Simulation summary

Q: What does HSE06+D3(BJ) give for C10H8Br2Fe (P21) (at 1 GPa)?
A: The calculated smallest direct gap is 4.897 eV.

Task: estimate the DFT-r2SCAN result for BeTiIrAl (F-43m).
Answer: calculated smallest direct gap 1.237 eV